DFT results

GaInZnO₄ (R3m), Er(Zn), ordered approximant, net defect charge +1 e by HSE06 (partly with r2SCAN force constants) + T-matrix (remark: not checked against measurements; the defect's scattering is probably a little low; a charged defect's resonance can depend on the cell's size; the real, disordered material conducts heat much less well) → lowest resonant phonon-scattering frequency, sharp or broad, from the scattering phase shifts 2.5 THz
cubic AlAs, S(As), q = +1 by PBEsol (partly with r2SCAN force constants) + T-matrix (remark: not checked against measurements; the defect's scattering is probably a little low; a charged defect's resonance can depend on the cell's size) → lowest resonant phonon-scattering frequency, sharp or broad, from the scattering phase shifts 4.0 THz
β-SiC, Cr(C), q = +1, 2S = 3, relaxed to a structure like Cr_i + adjacent vacancy by r2SCAN + T-matrix (remark: not checked against measurements; the defect's scattering is probably a little low; a charged defect's resonance can depend on the cell's size; leaves out scattering by the defect's spin or reorientation) → lowest resonant phonon-scattering frequency, sharp or broad, from the scattering phase shifts 4.2 THz
zinc-blende GaAs (F-43m), interstitial Ta, charge +2, 3 unpaired electrons by r2SCAN + T-matrix (remark: not checked against measurements; the defect's scattering is probably a little low; a charged defect's resonance can depend on the cell's size; leaves out scattering by the defect's spin or reorientation) → lowest resonant phonon-scattering frequency, sharp or broad, from the scattering phase shifts 3.1 THz